Computed values

a-Si3N4 surface model with 4.3 NH2 sites and 4.3 NH sites per nm², etch step (*N)2(*NH)SiF + HF(g) + HF(g) → (*N)(*NH)SiF2 + *NH + HF(g) (HF breaking the Si-N back bond (to *N), with a second HF as the proton's relay), at the Si that starts bonded to F at 1.61, N at 1.70, N at 1.78 and N at 1.82 Å, whose 1.78 Å bond breaks, 1.16 nm² cell by r²SCAN+rVV10 (remark: its edge-sharing tetrahedra may be unusually reactive; one patch of a glass that a learned potential made; one site of one small amorphous model; the surface is metastable, as it has a lower form) => length of the new Si-F bond in the product 1.66 Å, length of the new N-H bond in the product 1.02 Å